compound, space group, system, method, remark, calculated slab E_g (incl. surface states) [eV]
Si, Fd-3m, "cleavage through a sheet of interstitial Cu in the (111) plane, 1.95 Cu per nm² or 1 per 4 primitive cells of the plane, neutral cell, cut between atomic planes 2.36 Å apart, with Cu on the relaxed surface after cleaving", DFT (r2SCAN), may depend on the slab's thickness; on a k-mesh that may miss the band edges, 0.16